bixbyite Y2O3, vacant oxygen site, charge +1, spin 1/2, about C1 symmetry, nucleus: Y with 5 O at 2.17 to 2.27 Å, 4.23 Å from the atom with the most spin by r2SCAN on HSE06 geometries (remark: hardly checked against measurements for such a metal; the orbital term is left out, and may be large; the isotropic part lacks core polarization) → isotropic HFCC of ⁸⁹Y -45.3 MHz, A_dip(⁸⁹Y) (A∥ = A_iso + 2A_dip) -6.12 MHz